We ran r2SCAN+rVV10 on the reaction O-Zr(C5H5)(OH)2* + H2O → O-Zr(OH)3* + CpH (co-reactant's ligand exchange; following O-H* + ZrCp(NMe2)3 → O-Zr(C5H5)(NMe2)2* + HNMe2 and then O-Zr(C5H5)(NMe2)2* + H2O → O-Zr(C5H5)(NMe2)(OH)* + HNMe2 and then O-Zr(C5H5)(NMe2)(OH)* + H2O → O-Zr(C5H5)(OH)2* + HNMe2; the grafted Zr is bonded to one O of the surface) on α-cristobalite SiO2(101) surface with 4.9 single silanol groups/nm² (computational cell spanning 1.63 nm^2) and found that its highest occupied orbital energy E_HOMO of the unreacted slab (vacuum level at zero) is -6.55 eV, its vacuum-referenced LUMO level of the slab prior to the reaction is -1.64 eV, its outward dipole moment of the cell at the transition state relative to the unreacted surface is -0.26 e Å and its transition-state Hirshfeld charge of the reacting zirconium atom is 1.06 e.

When the etch step (*N)2(*NH)Si(OH) + H2O(g) → (*N)2Si(OH)2···*NH2 (H2O adding across the Si-N back bond (to *NH)) on a-Si3N4 with 4.3 NH2/nm² and 4.3 NH/nm² (reacting Si with initial Si–O 1.64 Å and Si–N 1.71, 1.79 and 1.86 Å, 1.16 nm² supercell) is calculated with r2SCAN+rVV10 (remark: one patch of a glass that a learned potential made; one site of one small amorphous model; the surface is metastable, as it has a lower form), the slab valence band maximum (VBM) including surface states, relative to vacuum, before reaction is -4.71 eV and the E_LUMO − E_vac of the slab before reaction is -0.88 eV.

When the etch step (*Si)2(*SiCl)CCl + HCl(g) → (*Si)2CHCl + *SiCl2 (HCl breaking the C-Si dimer bond; C in place of the reacting Si atom) on Si(100)-(2×1), with one Cl on each dimer atom (1.18 nm² cell) is calculated with r2SCAN+rVV10 (remark: its k-points omit Γ, so the gap may be too wide), the slab valence band maximum (VBM) including surface states, relative to vacuum, before reaction is -6.22 eV and the E_LUMO − E_vac of the slab before reaction is -4.77 eV.